First-principles data

Within RPBE on r2SCAN geometries, vanadium interstitial in amorphous Zr41Si11N48 (largest interstitial voids as initial sites, relaxed, arithmetic mean over sites) (remark: the same calculation in r2SCAN missed its lab check; a learned potential made the glass; single hops understate the barrier to diffusion) is found to have a minimum migration energy for one hop of 1.22 eV and a solution energy at the saddle point of the lowest-barrier hop, relative to bulk V of 1.58 eV.

an extra Au atom in amorphous W50Si20N30 (relaxed from the largest voids, mean over sites) was studied in r2SCAN meta-GGA (remark: this method missed its lab check; a learned potential made the glass; single hops understate the barrier to diffusion), where its minimum migration energy for one hop equals 1.89 eV.

Within RPBE on r2SCAN geometries, Ag_i in amorphous Ni60Nb40 (largest interstitial voids as initial sites, relaxed, arithmetic mean over sites) (remark: the same calculation in r2SCAN missed its lab check; a learned potential made the glass; other atoms move most in some hops; single hops understate the barrier to diffusion) is found to have a minimum migration energy for one hop of 1.63 eV.

Pt_i in amorphous Zr41Si11N48 (largest interstitial voids as initial sites, relaxed, arithmetic mean over sites) was studied in PBEsol on r2SCAN geometries (remark: the same calculation in r2SCAN missed its lab check; a learned potential made the glass; single hops understate the barrier to diffusion), where its minimum migration energy for one hop equals 0.94 eV and its solution energy at the saddle point of the lowest-barrier hop, relative to bulk Pt equals 0.32 eV.

Within PBEsol on r2SCAN geometries, Ag_i in amorphous Zr41Si11N48 (largest interstitial voids as initial sites, relaxed, arithmetic mean over sites) (remark: the same calculation in r2SCAN missed its lab check; a learned potential made the glass; single hops understate the barrier to diffusion) is found to have a minimum migration energy for one hop of 0.91 eV and a solution energy at the saddle point of the lowest-barrier hop, relative to bulk Ag of 1.78 eV.

Within RPBE on r2SCAN geometries, an extra V atom in amorphous W64B20N16 (relaxed from the largest voids, mean over sites) (remark: the same calculation in r2SCAN missed its lab check; a learned potential made the glass; some hops don't start from their lowest state; single hops understate the barrier to diffusion) is found to have a minimum migration energy for one hop of 1.76 eV and a solution energy at the saddle point of the lowest-barrier hop, relative to bulk V of 1.40 eV.

an extra Hf atom in amorphous W64B20N16 (relaxed from the largest voids, mean over sites) was studied in PBEsol on r2SCAN geometries (remark: the same calculation in r2SCAN missed its lab check; a learned potential made the glass; some hops don't start from their lowest state; single hops understate the barrier to diffusion), where its minimum migration energy for one hop equals 2.95 eV and its solution energy at the saddle point of the lowest-barrier hop, relative to bulk Hf equals 2.32 eV.